- 5-layer stack of InSe in AbbA CaaC BccB CaaC AbbA stacking, site order: bottom to top, uppercase = anion: rev-vdW-DF2 with spin-orbit coupling (remark: not checked against measurements) CBM energy at the Γ point referenced to the top-surface vacuum level -5.055 eV, layer-resolved CBM weight (layer 1, numbered bottom to top) 19 %, layer-resolved CBM weight (layer 2, numbered bottom to top) 21 %, layer-resolved CBM weight (layer 3, numbered bottom to top) 21 %, layer-resolved CBM weight (layer 4, numbered bottom to top) 21 %, layer-resolved CBM weight (layer 5, numbered bottom to top) 19 %